Simulation summary

Y$_5$SbS$_5$ (C2/m, monoclinic) by r²SCAN+rVV10 -> colour CIELAB (L*) 45, colour CIELAB (a*) -9, colour CIELAB (b*) -14, colour CIELAB (C*) 17
Y2Ga9Sn (P4/mmm) by r2SCAN meta-GGA -> colour CIELAB (L*) 92, colour CIELAB (a*) -1, colour CIELAB (b*) 1, colour CIELAB (C*) 1